First-principles data

Al2GaInN4 [Amm2, No. 38], neutral indium vacancy, simulation box of 32 atoms; LDA; net spin magnetic moment per cell 3 Bohr magnetons; highest spin moment of any atom 0.761 Bohr magnetons
B2Co3O6 [Pnnm, No. 58], iron-on-cobalt substitution (site 1 of 2), sublattice concentration 1/12; r2SCAN+rVV10 (remark: not the ground state); net spin magnetic moment per cell 37 Bohr magnetons; highest spin moment of any atom 3.558 Bohr magnetons